Calculated properties

compound	space group	case	theory	remark	result
C	Fd-3m	Cl substituting for C, 1 in 54	v2-sregTM	doubtful	net spin moment of the cell 0.333 μB; largest spin moment on one atom 0.039 μB
Mg3Gd	Fm-3m	neutral Mg vacancy (next to 4 Gd and 4 Mg), 32-atom cell	DFT-r2SCAN	not the ground state; doubtful	net spin moment of the cell 60.63 μB
thortveitite-type Sc2Ge2O7	C2/m	Re substituting for Ge, 1 in 6	MS0	-	net spin moment of the cell 1 μB; largest spin moment on one atom 0.804 μB
TiSnS4	P222_1	aluminum substituting for tin (AlSn), 1 in 4	DFT-r2SCAN	-	net spin moment of the cell 0.998 μB; largest spin moment on one atom 0.303 μB
LaZr2CrN4	P2_1/m	neutral lanthanum antisite on the zirconium site (LaZr), 32-atom cell	HSE03	-	net spin moment of the cell 11.92 μB
Ba2LaRuO6	P-1	bromine substituting for ruthenium (BrRu), 1 in 4	DFT-PBEsol	not the ground state	net spin moment of the cell 9 μB; largest spin moment on one atom 1.663 μB
Ca2RuAg3O6	C2/m	zinc substituting for silver (ZnAg) (3-fold site), 1 in 9	r2SCAN0	not the ground state	net spin moment of the cell 8 μB; largest spin moment on one atom 1.974 μB
ordered Mg0.5Zn0.5O	P3m1	neutral zinc vacancy defect (VZn), 36-atom cell	DFT-r2SCAN	-	net spin moment of the cell 2 μB; largest spin moment on one atom 0.292 μB
2H-molybdenum(IV) selenide	-	yttrium substituting for molybdenum (YMo), 1 in 8	r2SCAN+D3(BJ)-ATM	doubtful: the moment doesn't fit the electron count, so bands are partly filled on this k-mesh	net spin moment of the cell 2.875 μB; largest spin moment on one atom 0.633 μB
MgVO3	Cmcm	Na substituting for Mg, 1 in 6	r2SCAN+D3(BJ)-ATM	-	net spin moment of the cell 5 μB; largest spin moment on one atom 0.732 μB
MgCdHgS3	P3m1	Al substituting for Hg (site 2 of 2), 1 in 6	r2SCAN+D3(BJ)	doubtful: the moment doesn't fit the electron count, so bands are partly filled on this k-mesh	net spin moment of the cell 0.556 μB; largest spin moment on one atom 0.059 μB
In2Si2O7	Fd-3m	As substituting for O (4-fold site), 1 in 28	DFT-HSE06	-	net spin moment of the cell 1 μB; largest spin moment on one atom 0.221 μB
silver vanadium trioxide (AgVO3)	P1	mercury substituting for silver (Hg_Ag) (site 2 of 4), 1 in 8	DFT-r2SCAN	-	net spin moment of the cell 1 μB; largest spin moment on one atom 0.210 μB
LaCrS3	Pnma	antimony substituting for sulfur (SbS) (next to 2 Cr), 1 in 24	DFT-PBEsol	doubtful: the moment doesn't fit the electron count, so bands are partly filled on this k-mesh	net spin moment of the cell 23.89 μB; largest spin moment on one atom 2.775 μB
Cd2HgO3	Cm	neutral Hg vacancy, 30-atom cell	TM	doubtful: the moment doesn't fit the electron count, so bands are partly filled on this k-mesh	net spin moment of the cell 1.807 μB; largest spin moment on one atom 0.205 μB
RuTlTeO6	P312	neutral Li interstitial, 27-atom cell	HSE12	-	net spin moment of the cell 4 μB; largest spin moment on one atom 1.207 μB
InGa6N7	R3	neutral nitrogen self-interstitial (N_i), 28-atom cell	DFT-PBEsol	-	net spin moment of the cell 1 μB; largest spin moment on one atom 0.197 μB
WRh2Co	Ama2	neutral cobalt antisite on the tungsten site (CoW), 32-atom cell	DFT-HSE06	doubtful	net spin moment of the cell 14.93 μB
Sc3IrO6	R-3	calcium substituting for scandium (CaSc), 1 in 12	DFT-r2SCAN	-	net spin moment of the cell 1 μB; largest spin moment on one atom 0.387 μB
Sn3PtS7Se	Cm	antimony substituting for tin (SbSn) (next to 6 S), 1 in 6	DFT-PBEsol	doubtful: the moment doesn't fit the electron count, so bands are partly filled on this k-mesh	net spin moment of the cell 0.628 μB; largest spin moment on one atom 0.084 μB
wolframite-type indium orthovanadate	-	rhenium substituting for indium (Re_In), 1 in 4	TPSS	-	net spin moment of the cell 4 μB; largest spin moment on one atom 1.615 μB
VMn2Se3	Pm	Fe substituting for Mn (8-fold site), 1 in 8	vdW-DF2	-	net spin moment of the cell 1.085 μB; largest spin moment on one atom 3.515 μB
Ge2As2Te5	P-3m1	chromium substituting for germanium (CrGe), 1 in 8	r2SCAN+rVV10	-	net spin moment of the cell 4 μB; largest spin moment on one atom 3.705 μB
CsHgAlF6	P312	neutral fluorine self-interstitial (F_i), 27-atom cell	DFT (LDA)	-	net spin moment of the cell 0.965 μB; largest spin moment on one atom 0.286 μB
BaScV2O8	P-3m1	neutral scandium antisite on the vanadium site (Sc_V), 36-atom cell	HSE12s	-	net spin moment of the cell 5 μB; largest spin moment on one atom 1.472 μB
Sc3CoZn2	P4/mmm	neutral scandium vacancy defect (VSc) (next to 4 Co, 6 Sc and 4 Zn), 24-atom cell	DFT-HSE06	doubtful	net spin moment of the cell 2.068 μB
SrLaAgSeTe2	Cmcm	arsenic substituting for selenium (AsSe), 1 in 6	DFT-PBEsol	doubtful	net spin moment of the cell 0.408 μB; largest spin moment on one atom 0.099 μB
monoclinic ZrO2	P21/c	Mn substituting for Zr, 1 in 8	DFT-r2SCAN	-	net spin moment of the cell 3 μB; largest spin moment on one atom 2.651 μB
Mn2Cl2BrI	Cm	silver substituting for manganese (AgMn) (next to 3 Br and 3 Cl), 1 in 8	rVV10	doubtful: the moment doesn't fit the electron count, so bands are partly filled on this k-mesh	net spin moment of the cell 4.979 μB; largest spin moment on one atom 4.367 μB
La2Sn2O7	Fd-3m	Cu substituting for Sn, 1 in 8	r2SCAN+rVV10	-	net spin moment of the cell 1 μB; largest spin moment on one atom 0.482 μB
FePO4	C2221	Al substituting for Fe, 1 in 4	DFT (LDA)	not the ground state	net spin moment of the cell 15 μB; largest spin moment on one atom 4.073 μB
TlTaF6	R-3	Pb substituting for Tl, 1 in 4	TASK	-	net spin moment of the cell 1 μB; largest spin moment on one atom 0.290 μB